Simulation summary

Formula; Symmetry; Functional; Remark; Energy of mixing from TlCuS and TlAgS in the P4/nmm structure [meV/atom]
Tl₂CuAgS₂; P-4m2; HISS; doubtful: it includes the strain energy of another functional's geometry; 39.21